First-principles data

Task: estimate the r2SCAN+rVV10 result for antiperovskite La3InN (Pm-3m).
Answer: density of states N(E) averaged over approximately EF ± 0.4 eV 0.481 states/eV per atom

Task: estimate the DFT-HSE06 result for a neutral Pt vacancy (V_Pt) (site 3 of 3) in Y2Pt4NiAl3 (P-4m2, tetragonal) (supercell of 30 atoms).
Answer: density of states N(E) averaged over approximately EF ± 0.4 eV 0.384 states/eV per atom